First-principles data

Task: estimate the detailed balance with unit sticking on optB88-vdW//rev-vdW-DF2 result for SiBr3CH3 on Si-terminated tetragonal MoSi2(112) (remark: the same calculation in rev-vdW-DF2 missed its lab check on binding energies).
Answer: log₁₀ of the desorption rate coefficient in s⁻¹ at 200 °C 10.6, log₁₀ of the desorption rate coefficient in s⁻¹ at 300 °C 11.6 and log₁₀ of the desorption rate coefficient in s⁻¹ at 400 °C 12.3

Task: estimate the detailed balance with unit sticking on optB88-vdW//rev-vdW-DF2 result for Ru(tmm)(CO)3 adsorbed on Ru(10-11) (tmm: trimethylenemethane) (remark: the same calculation in rev-vdW-DF2 missed its lab check on binding energies).
Answer: log₁₀ of the desorption rate coefficient in s⁻¹ at 200 °C -24.0, log₁₀ of the desorption rate coefficient in s⁻¹ at 300 °C -16.4 and log₁₀ of the desorption rate coefficient in s⁻¹ at 400 °C -11.2

Q: What does detailed balance with unit sticking on optB88-vdW//rev-vdW-DF2 give for atomic F adsorbed on Si/Ti-terminated C54-TiSi2(131) (axes a < b < c) (remark: the same calculation in rev-vdW-DF2 missed its lab check on binding energies)?
A: The log₁₀ of the desorption rate coefficient in s⁻¹ at 200 °C is -47.9, the log₁₀ of the desorption rate coefficient in s⁻¹ at 300 °C is -37.0 and the log₁₀ of the desorption rate coefficient in s⁻¹ at 400 °C is -29.4.

Task: estimate the detailed balance with unit sticking on RPBE//rev-vdW-DF2 result for PF3 adsorbed on Al/Ni-terminated NiAl(110) (remark: the same calculation in rev-vdW-DF2 missed its lab check on binding energies).
Answer: log₁₀ of the desorption rate coefficient in s⁻¹ at 200 °C 12.1, log₁₀ of the desorption rate coefficient in s⁻¹ at 300 °C 12.8 and log₁₀ of the desorption rate coefficient in s⁻¹ at 400 °C 13.3

Task: estimate the detailed balance with unit sticking on r²SCAN+rVV10//rev-vdW-DF2 result for Al(acac)(CH3)2/Mo(110) (acac: acetylacetonate) (remark: the same calculation in rev-vdW-DF2 missed its lab check on binding energies; some starts fell apart, so it may be short-lived).
Answer: log₁₀ of the desorption rate coefficient in s⁻¹ at 200 °C -16.3, log₁₀ of the desorption rate coefficient in s⁻¹ at 300 °C -9.9 and log₁₀ of the desorption rate coefficient in s⁻¹ at 400 °C -5.4

Q: What does detailed balance with unit sticking on r²SCAN+rVV10//rev-vdW-DF2 give for surface-bound HfI3 on (210)-oriented HfSi (silicon termination, axial lengths b < c < a) (remark: the same calculation in rev-vdW-DF2 missed its lab check on binding energies)?
A: The log₁₀ of the desorption rate coefficient in s⁻¹ at 200 °C is -29.5, the log₁₀ of the desorption rate coefficient in s⁻¹ at 300 °C is -21.3 and the log₁₀ of the desorption rate coefficient in s⁻¹ at 400 °C is -15.5.

Q: What does detailed balance with unit sticking on rev-vdW-DF2 give for N2 adsorbed on Si-terminated NbSi2(10-12) (remark: this method missed its lab check on binding energies)?
A: The log₁₀ of the desorption rate coefficient in s⁻¹ at 200 °C is 11.2, the log₁₀ of the desorption rate coefficient in s⁻¹ at 300 °C is 11.8 and the log₁₀ of the desorption rate coefficient in s⁻¹ at 400 °C is 12.3.

Task: estimate the detailed balance with unit sticking on r²SCAN+rVV10//rev-vdW-DF2 result for adsorbed CH3OH on N/Ti-terminated TiN(100) (remark: the same calculation in rev-vdW-DF2 missed its lab check on binding energies).
Answer: log₁₀ of the desorption rate coefficient in s⁻¹ at 200 °C 8.1, log₁₀ of the desorption rate coefficient in s⁻¹ at 300 °C 9.4 and log₁₀ of the desorption rate coefficient in s⁻¹ at 400 °C 10.3

Q: What does detailed balance with unit sticking on optB88-vdW//rev-vdW-DF2 give for WBr4 on Si-terminated tetragonal WSi2(112) (remark: the same calculation in rev-vdW-DF2 missed its lab check on binding energies; the surface itself rearranges)?
A: The log₁₀ of the desorption rate coefficient in s⁻¹ at 200 °C is -15.1, the log₁₀ of the desorption rate coefficient in s⁻¹ at 300 °C is -9.3 and the log₁₀ of the desorption rate coefficient in s⁻¹ at 400 °C is -5.3.

Q: What does detailed balance with unit sticking on rev-vdW-DF2 give for cyclo[CH(SiH3)CHCHCHCH]/TaSi2(10-12) adsorption system (Si-terminated surface) (remark: this method missed its lab check on binding energies; an adsorbed state has a lower form, perhaps behind a barrier; some starts fell apart, so it may be short-lived)?
A: The log₁₀ of the desorption rate coefficient in s⁻¹ at 200 °C is 6.9, the log₁₀ of the desorption rate coefficient in s⁻¹ at 300 °C is 8.9 and the log₁₀ of the desorption rate coefficient in s⁻¹ at 400 °C is 10.3.

Q: What does detailed balance with unit sticking on optB88-vdW//rev-vdW-DF2 give for cyclo[C(CH2)CHCHCHCH] adsorbed on Rh(111) (remark: the same calculation in rev-vdW-DF2 missed its lab check on binding energies)?
A: The log₁₀ of the desorption rate coefficient in s⁻¹ at 200 °C is -18.6, the log₁₀ of the desorption rate coefficient in s⁻¹ at 300 °C is -12.1 and the log₁₀ of the desorption rate coefficient in s⁻¹ at 400 °C is -7.6.

Task: estimate the detailed balance with unit sticking on RPBE//rev-vdW-DF2 result for an adsorbed I atom on γ-TiAl(110) with Al termination (remark: the same calculation in rev-vdW-DF2 missed its lab check on binding energies).
Answer: log₁₀ of the desorption rate coefficient in s⁻¹ at 200 °C -9.0, log₁₀ of the desorption rate coefficient in s⁻¹ at 300 °C -5.0 and log₁₀ of the desorption rate coefficient in s⁻¹ at 400 °C -2.3

Task: estimate the detailed balance with unit sticking on optB88-vdW//rev-vdW-DF2 result for Al(acac)(CH3)2* on Al/Rh-terminated RhAl(110) (acac: acetylacetonate) (remark: the same calculation in rev-vdW-DF2 missed its lab check on binding energies).
Answer: log₁₀ of the desorption rate coefficient in s⁻¹ at 200 °C 4.9, log₁₀ of the desorption rate coefficient in s⁻¹ at 300 °C 7.8 and log₁₀ of the desorption rate coefficient in s⁻¹ at 400 °C 9.8

Q: What does detailed balance with unit sticking on RPBE//rev-vdW-DF2 give for NHNH adsorbed on the Mo/N-terminated (001) surface of β-Mo2N (remark: the same calculation in rev-vdW-DF2 missed its lab check on binding energies)?
A: The log₁₀ of the desorption rate coefficient in s⁻¹ at 200 °C is -8.7, the log₁₀ of the desorption rate coefficient in s⁻¹ at 300 °C is -4.1 and the log₁₀ of the desorption rate coefficient in s⁻¹ at 400 °C is -0.9.

Task: estimate the detailed balance with unit sticking on rev-vdW-DF2 result for SiCl4 adsorbed at the Ni-terminated (100) face of δ-Ni2Si, with axes b < a < c (remark: this method missed its lab check on binding energies).
Answer: log₁₀ of the desorption rate coefficient in s⁻¹ at 200 °C 6.8, log₁₀ of the desorption rate coefficient in s⁻¹ at 300 °C 8.4 and log₁₀ of the desorption rate coefficient in s⁻¹ at 400 °C 9.4

Task: estimate the detailed balance with unit sticking on rev-vdW-DF2 result for NHNH/Ir(211) (remark: this method missed its lab check on binding energies).
Answer: log₁₀ of the desorption rate coefficient in s⁻¹ at 200 °C -14.3, log₁₀ of the desorption rate coefficient in s⁻¹ at 300 °C -8.8 and log₁₀ of the desorption rate coefficient in s⁻¹ at 400 °C -5.0

Q: What does detailed balance with unit sticking on rev-vdW-DF2 give for adsorbed AlF on Al/Ir-terminated IrAl(110) (remark: this method missed its lab check on binding energies)?
A: The log₁₀ of the desorption rate coefficient in s⁻¹ at 200 °C is -17.1, the log₁₀ of the desorption rate coefficient in s⁻¹ at 300 °C is -11.4 and the log₁₀ of the desorption rate coefficient in s⁻¹ at 400 °C is -7.4.

Task: estimate the detailed balance with unit sticking on r²SCAN+rVV10//rev-vdW-DF2 result for Al(CH3CH(CH2)CH3)F2/Al3Ti(110) (Al-terminated) (remark: the same calculation in rev-vdW-DF2 missed its lab check on binding energies).
Answer: log₁₀ of the desorption rate coefficient in s⁻¹ at 200 °C -5.0, log₁₀ of the desorption rate coefficient in s⁻¹ at 300 °C -1.0 and log₁₀ of the desorption rate coefficient in s⁻¹ at 400 °C 1.8

Task: estimate the detailed balance with unit sticking on r²SCAN+rVV10//rev-vdW-DF2 result for adsorbed CO2 on Al/Co-terminated CoAl(110) (remark: the same calculation in rev-vdW-DF2 missed its lab check on binding energies; the slab's lower magnetic state isn't used).
Answer: log₁₀ of the desorption rate coefficient in s⁻¹ at 200 °C 5.7, log₁₀ of the desorption rate coefficient in s⁻¹ at 300 °C 7.6 and log₁₀ of the desorption rate coefficient in s⁻¹ at 400 °C 8.9

Task: estimate the detailed balance with unit sticking on r²SCAN+rVV10//rev-vdW-DF2 result for the cyclic adsorbate CH2CH2CH2CH2CH2CH2 on the Si termination of TiSi(210) (lattice constants a > c > b) (remark: the same calculation in rev-vdW-DF2 missed its lab check on binding energies).
Answer: log₁₀ of the desorption rate coefficient in s⁻¹ at 200 °C 9.5, log₁₀ of the desorption rate coefficient in s⁻¹ at 300 °C 10.5 and log₁₀ of the desorption rate coefficient in s⁻¹ at 400 °C 11.2

Task: estimate the detailed balance with unit sticking on RPBE//rev-vdW-DF2 result for CH3N(CH3)CH2C(CH3)O adsorbed on Al-terminated θ-CuAl2(001) (remark: the same calculation in rev-vdW-DF2 missed its lab check on binding energies).
Answer: log₁₀ of the desorption rate coefficient in s⁻¹ at 200 °C 6.3, log₁₀ of the desorption rate coefficient in s⁻¹ at 300 °C 8.8 and log₁₀ of the desorption rate coefficient in s⁻¹ at 400 °C 10.4

Task: estimate the detailed balance with unit sticking on rev-vdW-DF2 result for Al(N(CH3)2)F2/RuAl(100) (Al-terminated) (remark: this method missed its lab check on binding energies).
Answer: log₁₀ of the desorption rate coefficient in s⁻¹ at 200 °C -12.1, log₁₀ of the desorption rate coefficient in s⁻¹ at 300 °C -6.8 and log₁₀ of the desorption rate coefficient in s⁻¹ at 400 °C -3.1

Q: What does detailed balance with unit sticking on r²SCAN+rVV10//rev-vdW-DF2 give for CH3CHO adsorbed on Co(0001) (remark: the same calculation in rev-vdW-DF2 missed its lab check on binding energies)?
A: The log₁₀ of the desorption rate coefficient in s⁻¹ at 200 °C is 4.8, the log₁₀ of the desorption rate coefficient in s⁻¹ at 300 °C is 7.0 and the log₁₀ of the desorption rate coefficient in s⁻¹ at 400 °C is 8.5.

Task: estimate the detailed balance with unit sticking on r²SCAN+rVV10//rev-vdW-DF2 result for adsorbed Al(N(CH3)2)3 on the aluminum-terminated (110) surface of Al3Ta (remark: the same calculation in rev-vdW-DF2 missed its lab check on binding energies).
Answer: log₁₀ of the desorption rate coefficient in s⁻¹ at 200 °C -13.1, log₁₀ of the desorption rate coefficient in s⁻¹ at 300 °C -7.4 and log₁₀ of the desorption rate coefficient in s⁻¹ at 400 °C -3.4

Task: estimate the detailed balance with unit sticking on r²SCAN+rVV10//rev-vdW-DF2 result for SiCl4/RhSi(011) (MnP-type, Si-terminated, axes b < a < c) (remark: the same calculation in rev-vdW-DF2 missed its lab check on binding energies).
Answer: log₁₀ of the desorption rate coefficient in s⁻¹ at 200 °C 10.9, log₁₀ of the desorption rate coefficient in s⁻¹ at 300 °C 11.6 and log₁₀ of the desorption rate coefficient in s⁻¹ at 400 °C 12.1

Task: estimate the detailed balance with unit sticking on rev-vdW-DF2 result for CH2CHNH2 adsorbed on Ni/Si-terminated NiSi(010) (axes b < a < c) (remark: this method missed its lab check on binding energies).
Answer: log₁₀ of the desorption rate coefficient in s⁻¹ at 200 °C -5.6, log₁₀ of the desorption rate coefficient in s⁻¹ at 300 °C -1.3 and log₁₀ of the desorption rate coefficient in s⁻¹ at 400 °C 1.7

Task: estimate the detailed balance with unit sticking on rev-vdW-DF2 result for CH2CO/Cu(111) (remark: this method missed its lab check on binding energies).
Answer: log₁₀ of the desorption rate coefficient in s⁻¹ at 200 °C 12.1, log₁₀ of the desorption rate coefficient in s⁻¹ at 300 °C 12.6 and log₁₀ of the desorption rate coefficient in s⁻¹ at 400 °C 13.0

Q: What does detailed balance with unit sticking on rev-vdW-DF2 give for WOF3 adsorbed on W(110) (remark: this method missed its lab check on binding energies)?
A: The log₁₀ of the desorption rate coefficient in s⁻¹ at 200 °C is -29.0, the log₁₀ of the desorption rate coefficient in s⁻¹ at 300 °C is -20.6 and the log₁₀ of the desorption rate coefficient in s⁻¹ at 400 °C is -14.8.

Q: What does detailed balance with unit sticking on optB88-vdW//rev-vdW-DF2 give for SiH3N(CH3)2 surface species on a Mo5Si3(110) slab with silicon termination (remark: the same calculation in rev-vdW-DF2 missed its lab check on binding energies; some starts fell apart, so it may be short-lived)?
A: The log₁₀ of the desorption rate coefficient in s⁻¹ at 200 °C is 2.9, the log₁₀ of the desorption rate coefficient in s⁻¹ at 300 °C is 5.4 and the log₁₀ of the desorption rate coefficient in s⁻¹ at 400 °C is 7.1.

Q: What does detailed balance with unit sticking on optB88-vdW//rev-vdW-DF2 give for cyclo[C(CHCH3)CHCHCHCH]/CoSi2(111) adsorption system (Si-terminated surface) (remark: the same calculation in rev-vdW-DF2 missed its lab check on binding energies)?
A: The log₁₀ of the desorption rate coefficient in s⁻¹ at 200 °C is 2.3, the log₁₀ of the desorption rate coefficient in s⁻¹ at 300 °C is 5.1 and the log₁₀ of the desorption rate coefficient in s⁻¹ at 400 °C is 7.1.

Task: estimate the detailed balance with unit sticking on optB88-vdW//rev-vdW-DF2 result for CH2NH adsorbed on Ru/Si-terminated CsCl-type RuSi(110) (remark: the same calculation in rev-vdW-DF2 missed its lab check on binding energies).
Answer: log₁₀ of the desorption rate coefficient in s⁻¹ at 200 °C 6.2, log₁₀ of the desorption rate coefficient in s⁻¹ at 300 °C 8.2 and log₁₀ of the desorption rate coefficient in s⁻¹ at 400 °C 9.6

Task: estimate the detailed balance with unit sticking on RPBE//rev-vdW-DF2 result for adsorbed HCHO on Hf/N-terminated HfN(100) (remark: the same calculation in rev-vdW-DF2 missed its lab check on binding energies; the program warned about an electronic state).
Answer: log₁₀ of the desorption rate coefficient in s⁻¹ at 200 °C -2.3, log₁₀ of the desorption rate coefficient in s⁻¹ at 300 °C 1.1 and log₁₀ of the desorption rate coefficient in s⁻¹ at 400 °C 3.4